First-principles data

| formula | space group | method | wavelength of the dip in reflectivity [nm] | reflectance at the dip minimum [%] |
|---|---|---|---|---|
| Ta3Al2Si4 | C2 | r2SCAN | 500 | 43 |
| Fe<sub>5</sub>Ir | Cmmm | r2SCAN | 400 | 49 |
| Ti2Ga3Al4 | C2/m | r2SCAN | 400 | 55 |
| YMoGe<sub>3</sub> | P6<sub>3</sub>/mmc | r2SCAN | 690 | 46 |
| Ba<sub>3</sub>Pt<sub>2</sub>Ga<sub>4</sub> | C2/m | r2SCAN | 400 | 39 |
| YRuSi2 | P21/m | r2SCAN | 440 | 39 |
| Y<sub>2</sub>AuSi<sub>2</sub> | P4/mbm | r2SCAN | 650 | 45 |
| BaSrCa<sub>2</sub>Rh | P4/mmm | r2SCAN | 450 | 43 |